When a (1 1 0)-oriented surface of HoGa31O48 (holmium gallium oxide) (space group P1, no. 1) is calculated with DFT (r2SCAN), the surface formation energy is 1.37 J/m^2. We ran DFT (r2SCAN) on Cd4B6O13 (space group I-43m, no. 217) and found that its theoretical band gap is 2.97 eV.